{"compound": "N₂SiTi₃", "space_group": "No. 194", "method": "DFT (r2SCAN)", "zz component of the Si electric-field-gradient tensor in its principal axis system [×10²¹ V/m²]": -8.14, "EFG asymmetry (Si)": 0.00, "zz component of the N electric-field-gradient tensor in its principal axis system [×10²¹ V/m²]": -0.14, "EFG asymmetry (N)": 0.00, "unsigned quadrupole coupling constant (QCC) of N [MHz]": 0.067, "highest nuclear quadrupole resonance frequency of nitrogen [MHz]": 0.050}
{"compound": "CuMn3O8", "space_group": "R-3m", "method": "r2SCAN+U", "zz component of the Cu electric-field-gradient tensor in its principal axis system [×10²¹ V/m²]": 7.01, "EFG asymmetry (Cu)": 0.30, "unsigned quadrupole coupling constant (QCC) of Cu [MHz]": 37.3, "highest nuclear quadrupole resonance frequency of copper [MHz]": 18.9, "zz component of the Mn electric-field-gradient tensor in its principal axis system [×10²¹ V/m²]": -3.20, "EFG asymmetry (Mn)": 0.80}
{"compound": "Ni₄Sn₂Y", "space_group": "No. 140", "method": "DFT (r2SCAN)", "zz component of the Y electric-field-gradient tensor in its principal axis system [×10²¹ V/m²]": 12.1, "EFG asymmetry (Y)": 0.00, "zz component of the Ni electric-field-gradient tensor in its principal axis system [×10²¹ V/m²]": -1.92, "EFG asymmetry (Ni)": 0.10, "unsigned quadrupole coupling constant (QCC) of Ni [MHz]": 7.51, "highest nuclear quadrupole resonance frequency of nickel [MHz]": 3.76}
{"compound": "Bi₃LaO₁₂Ti₃", "space_group": "No. 7", "method": "DFT (r2SCAN)", "zz component of the La electric-field-gradient tensor in its principal axis system [×10²¹ V/m²]": 7.10, "EFG asymmetry (La)": 0.14, "unsigned quadrupole coupling constant (QCC) of La [MHz]": 35.4, "highest nuclear quadrupole resonance frequency of lanthanum [MHz]": 7.56}
{"compound": "Ba₂Bi₆Zn", "space_group": "No. 12", "method": "r2SCAN+rVV10", "zz component of the Ba electric-field-gradient tensor in its principal axis system [×10²¹ V/m²]": 3.07, "EFG asymmetry (Ba)": 0.12, "unsigned quadrupole coupling constant (QCC) of Ba [MHz]": 17.5, "highest nuclear quadrupole resonance frequency of barium [MHz]": 8.79, "zz component of the Zn electric-field-gradient tensor in its principal axis system [×10²¹ V/m²]": -2.15, "EFG asymmetry (Zn)": 0.75}
{"compound": "MgO₆PdY₂", "space_group": "No. 14", "method": "DFT (r2SCAN)", "zz component of the Y electric-field-gradient tensor in its principal axis system [×10²¹ V/m²]": -8.21, "EFG asymmetry (Y)": 0.46, "zz component of the Mg electric-field-gradient tensor in its principal axis system [×10²¹ V/m²]": -0.37, "EFG asymmetry (Mg)": 0.81, "unsigned quadrupole coupling constant (QCC) of Mg [MHz]": 1.79, "highest nuclear quadrupole resonance frequency of magnesium [MHz]": 0.490}
{"compound": "Sr2Au5Al3", "space_group": "Ibam", "method": "DFT (r2SCAN)", "zz component of the Sr electric-field-gradient tensor in its principal axis system [×10²¹ V/m²]": 1.06, "EFG asymmetry (Sr)": 0.41, "unsigned quadrupole coupling constant (QCC) of Sr [MHz]": 7.85, "highest nuclear quadrupole resonance frequency of strontium [MHz]": 1.29}
{"compound": "LaN₃Ni", "space_group": "No. 65", "method": "DFT (r2SCAN)", "zz component of the La electric-field-gradient tensor in its principal axis system [×10²¹ V/m²]": 11.6, "EFG asymmetry (La)": 0.67, "unsigned quadrupole coupling constant (QCC) of La [MHz]": 58.0, "highest nuclear quadrupole resonance frequency of lanthanum [MHz]": 11.8, "zz component of the Ni electric-field-gradient tensor in its principal axis system [×10²¹ V/m²]": -1.86, "EFG asymmetry (Ni)": 0.06}
{"compound": "C₄H₆NiO₆", "space_group": "No. 14", "method": "r2SCAN+U+rVV10", "zz component of the Ni electric-field-gradient tensor in its principal axis system [×10²¹ V/m²]": -3.18, "EFG asymmetry (Ni)": 0.55, "unsigned quadrupole coupling constant (QCC) of Ni [MHz]": 12.5, "highest nuclear quadrupole resonance frequency of nickel [MHz]": 6.53}
{"compound": "FMn₅O₉", "space_group": "No. 1", "method": "r2SCAN+U+rVV10", "zz component of the F electric-field-gradient tensor in its principal axis system [×10²¹ V/m²]": -5.85, "EFG asymmetry (F)": 0.94}
{"compound": "CsF₄Np", "space_group": "No. 62", "method": "r2SCAN+U", "zz component of the Cs electric-field-gradient tensor in its principal axis system [×10²¹ V/m²]": 8.35, "EFG asymmetry (Cs)": 0.77, "unsigned quadrupole coupling constant (QCC) of Cs [MHz]": 0.693, "highest nuclear quadrupole resonance frequency of cesium [MHz]": 0.139}
{"compound": "AuPd₂Se₃", "space_group": "No. 164", "method": "DFT (r2SCAN)", "zz component of the Se electric-field-gradient tensor in its principal axis system [×10²¹ V/m²]": 12.5, "EFG asymmetry (Se)": 0.60}
{"compound": "NPdZr₆", "space_group": "No. 2", "method": "DFT (r2SCAN)", "zz component of the N electric-field-gradient tensor in its principal axis system [×10²¹ V/m²]": 1.18, "EFG asymmetry (N)": 0.69, "unsigned quadrupole coupling constant (QCC) of N [MHz]": 0.585, "highest nuclear quadrupole resonance frequency of nitrogen [MHz]": 0.539}
{"compound": "Rh4Zn2AlSn", "space_group": "P4/mmm", "method": "DFT (r2SCAN)", "zz component of the Sn electric-field-gradient tensor in its principal axis system [×10²¹ V/m²]": 0.75, "EFG asymmetry (Sn)": 0.00}
{"compound": "Br₆I₃Na₂", "space_group": "No. 15", "method": "r2SCAN+rVV10", "zz component of the Na electric-field-gradient tensor in its principal axis system [×10²¹ V/m²]": -0.26, "EFG asymmetry (Na)": 0.49, "unsigned quadrupole coupling constant (QCC) of Na [MHz]": 0.657, "highest nuclear quadrupole resonance frequency of sodium [MHz]": 0.342}
{"compound": "Cu₄Ni₂Y₃", "space_group": "No. 12", "method": "DFT (r2SCAN)", "zz component of the Ni electric-field-gradient tensor in its principal axis system [×10²¹ V/m²]": 3.70, "EFG asymmetry (Ni)": 0.28, "unsigned quadrupole coupling constant (QCC) of Ni [MHz]": 14.5, "highest nuclear quadrupole resonance frequency of nickel [MHz]": 7.33}
{"compound": "AsBi₃La₄", "space_group": "No. 65", "method": "r2SCAN+rVV10", "zz component of the As electric-field-gradient tensor in its principal axis system [×10²¹ V/m²]": -0.59, "EFG asymmetry (As)": 0.65, "unsigned quadrupole coupling constant (QCC) of As [MHz]": 4.42, "highest nuclear quadrupole resonance frequency of arsenic [MHz]": 2.36}
{"compound": "RhScZn₂", "space_group": "No. 139", "method": "DFT (r2SCAN)", "zz component of the Zn electric-field-gradient tensor in its principal axis system [×10²¹ V/m²]": -4.45, "EFG asymmetry (Zn)": 0.00, "unsigned quadrupole coupling constant (QCC) of Zn [MHz]": 13.1, "highest nuclear quadrupole resonance frequency of zinc [MHz]": 3.94}
{"compound": "Cu₂Ga₂YZr", "space_group": "No. 187", "method": "DFT (r2SCAN)", "zz component of the Cu electric-field-gradient tensor in its principal axis system [×10²¹ V/m²]": 3.76, "EFG asymmetry (Cu)": 0.00, "unsigned quadrupole coupling constant (QCC) of Cu [MHz]": 20.0, "highest nuclear quadrupole resonance frequency of copper [MHz]": 10.0, "zz component of the Ga electric-field-gradient tensor in its principal axis system [×10²¹ V/m²]": 9.81, "EFG asymmetry (Ga)": 0.00}
{"compound": "Ag₂BaEu", "space_group": "No. 31", "method": "DFT (r2SCAN)", "zz component of the Ba electric-field-gradient tensor in its principal axis system [×10²¹ V/m²]": -6.18, "EFG asymmetry (Ba)": 0.79, "unsigned quadrupole coupling constant (QCC) of Ba [MHz]": 35.3, "highest nuclear quadrupole resonance frequency of barium [MHz]": 19.4, "zz component of the Eu electric-field-gradient tensor in its principal axis system [×10²¹ V/m²]": 6.93, "EFG asymmetry (Eu)": 0.50}
{"compound": "GeNi₂SiY", "space_group": "No. 107", "method": "DFT (r2SCAN)", "zz component of the Y electric-field-gradient tensor in its principal axis system [×10²¹ V/m²]": -0.71, "EFG asymmetry (Y)": 0.00, "zz component of the Ni electric-field-gradient tensor in its principal axis system [×10²¹ V/m²]": -0.43, "EFG asymmetry (Ni)": 0.97, "unsigned quadrupole coupling constant (QCC) of Ni [MHz]": 1.69, "highest nuclear quadrupole resonance frequency of nickel [MHz]": 0.970}
{"compound": "B₆CaCo₁₂", "space_group": "No. 166", "method": "DFT (r2SCAN)", "zz component of the Ca electric-field-gradient tensor in its principal axis system [×10²¹ V/m²]": -0.43, "EFG asymmetry (Ca)": 0.00, "unsigned quadrupole coupling constant (QCC) of Ca [MHz]": 0.421, "highest nuclear quadrupole resonance frequency of calcium [MHz]": 0.090, "zz component of the B electric-field-gradient tensor in its principal axis system [×10²¹ V/m²]": 0.73, "EFG asymmetry (B)": 0.57}
{"compound": "MnFe", "space_group": "Imma", "method": "DFT (r2SCAN)", "zz component of the Mn electric-field-gradient tensor in its principal axis system [×10²¹ V/m²]": 1.02, "EFG asymmetry (Mn)": 0.11, "unsigned quadrupole coupling constant (QCC) of Mn [MHz]": 8.14, "highest nuclear quadrupole resonance frequency of manganese [MHz]": 2.43, "zz component of the Fe electric-field-gradient tensor in its principal axis system [×10²¹ V/m²]": -1.53, "EFG asymmetry (Fe)": 0.53}
{"compound": "Ag₂As₄LaY", "space_group": "No. 99", "method": "DFT (r2SCAN)", "zz component of the Ag electric-field-gradient tensor in its principal axis system [×10²¹ V/m²]": -0.54, "EFG asymmetry (Ag)": 0.48}
{"compound": "Ti₃Zn₄", "space_group": "No. 148", "method": "DFT (r2SCAN)", "zz component of the Ti electric-field-gradient tensor in its principal axis system [×10²¹ V/m²]": 2.90, "EFG asymmetry (Ti)": 0.65, "unsigned quadrupole coupling constant (QCC) of Ti [MHz]": 17.3, "highest nuclear quadrupole resonance frequency of titanium [MHz]": 3.55}
{"compound": "iron oxyfluoride", "space_group": "No. 92", "method": "r2SCAN+U", "zz component of the Fe electric-field-gradient tensor in its principal axis system [×10²¹ V/m²]": 9.38, "EFG asymmetry (Fe)": 0.70, "zz component of the O electric-field-gradient tensor in its principal axis system [×10²¹ V/m²]": -5.83, "EFG asymmetry (O)": 0.41, "unsigned quadrupole coupling constant (QCC) of O [MHz]": 3.61, "highest nuclear quadrupole resonance frequency of oxygen [MHz]": 1.05}
{"compound": "FSe₂Tl₃", "space_group": "No. 15", "method": "r2SCAN+rVV10", "zz component of the Se electric-field-gradient tensor in its principal axis system [×10²¹ V/m²]": -21.7, "EFG asymmetry (Se)": 0.51, "zz component of the F electric-field-gradient tensor in its principal axis system [×10²¹ V/m²]": 2.32, "EFG asymmetry (F)": 0.17}
{"compound": "C₁₂H₂₈N₆NiO₆", "space_group": "No. 2", "method": "r2SCAN+rVV10", "zz component of the Ni electric-field-gradient tensor in its principal axis system [×10²¹ V/m²]": 11.2, "EFG asymmetry (Ni)": 0.60, "unsigned quadrupole coupling constant (QCC) of Ni [MHz]": 43.7, "highest nuclear quadrupole resonance frequency of nickel [MHz]": 23.1}
{"compound": "SrMg3Ag9", "space_group": "C2/m", "method": "DFT (r2SCAN)", "zz component of the Sr electric-field-gradient tensor in its principal axis system [×10²¹ V/m²]": 1.30, "EFG asymmetry (Sr)": 0.94, "unsigned quadrupole coupling constant (QCC) of Sr [MHz]": 9.60, "highest nuclear quadrupole resonance frequency of strontium [MHz]": 1.48}
{"compound": "Ga₂Ir₅Si", "space_group": "No. 55", "method": "DFT (r2SCAN)", "zz component of the Ga electric-field-gradient tensor in its principal axis system [×10²¹ V/m²]": 6.24, "EFG asymmetry (Ga)": 0.02, "unsigned quadrupole coupling constant (QCC) of Ga [MHz]": 25.8, "highest nuclear quadrupole resonance frequency of gallium [MHz]": 12.9, "zz component of the Si electric-field-gradient tensor in its principal axis system [×10²¹ V/m²]": 2.88, "EFG asymmetry (Si)": 0.52}
{"compound": "Ba₂BrCuO₂", "space_group": "No. 166", "method": "r2SCAN+rVV10", "zz component of the Ba electric-field-gradient tensor in its principal axis system [×10²¹ V/m²]": 14.9, "EFG asymmetry (Ba)": 0.00, "unsigned quadrupole coupling constant (QCC) of Ba [MHz]": 85.2, "highest nuclear quadrupole resonance frequency of barium [MHz]": 42.6, "zz component of the Cu electric-field-gradient tensor in its principal axis system [×10²¹ V/m²]": -10.5, "EFG asymmetry (Cu)": 0.00}
{"compound": "Ga₁₂La₂Pd", "space_group": "No. 125", "method": "DFT (r2SCAN)", "zz component of the La electric-field-gradient tensor in its principal axis system [×10²¹ V/m²]": -1.21, "EFG asymmetry (La)": 0.18, "unsigned quadrupole coupling constant (QCC) of La [MHz]": 6.00, "highest nuclear quadrupole resonance frequency of lanthanum [MHz]": 1.28, "zz component of the Pd electric-field-gradient tensor in its principal axis system [×10²¹ V/m²]": 0.51, "EFG asymmetry (Pd)": 0.00}